Cu2GaAlTe4 in I-4, Te on Al's site by the study of a defect in HSE06 (with r²SCAN+rVV10's lattice and size correction) → HSE06 donor charge transition level below the conduction band minimum 1.18 eV, EA − E_VBM of the defect (HSE06) 0.76 eV, min(ET − EV, EC − ET) for the deepest defect level in HSE06 0.76 eV
La4AuTe3 in Cmmm, no. 65 by r2SCAN meta-GGA → formation energy from the elements -1.59 eV per atom
γ-Li2BeSiO4(110) by HSE06, as a correction to r²SCAN+rVV10 → ionization potential from the HSE06 hybrid functional 7.78 eV, electron affinity χ of the lowest-energy surface calculated with HSE06 0.05 eV
La2Rh3Si5 in Ibam, no. 72 by r2SCAN meta-GGA → formation energy from the elements -1.00 eV per atom
ordered AuAlTe1.5Se0.5 in C2, no. 5 by HSE06 hybrid DFT → HSE06 hole complexity factor 1.0, HSE06 hole effective mass along the lightest direction 0.19 m₀, maximum effective mass of holes over all directions with the HSE06 hybrid functional 0.77 m₀, HSE06 minimum direct VB1–VB2 splitting near the VBM 0.13 eV, assured hole complexity factor calculated with the HSE06 hybrid functional 1.0, assured hole density-of-states effective mass (HSE06) 0.36 m₀
ScSe2 in C2/m, no. 12 by HSE06 hybrid DFT → theoretical electronic band gap 1.95 eV
Y4TeS2 in R-3m, no. 166 by r²SCAN+rVV10 → volume per atom 25.4 Å^3/atom
Cd2NiTeO6 in P21/c, no. 14 by r²SCAN+rVV10 → formation energy from the elements -1.34 eV per atom
SrAu2P4 in Fddd, no. 70 by r2SCAN meta-GGA → magnetic moment per atom 0.00 Bohr magnetons per atom
Ga3O3N in Imm2, no. 44 by r2SCAN meta-GGA → bulk modulus B 212 GPa
CdSiN2 in Pna21, no. 33 by r2SCAN meta-GGA → bulk modulus B 190 GPa
BiFe7(PO4)8 in P1, no. 1 by r²SCAN+U → formation energy from the elements -2.15 eV per atom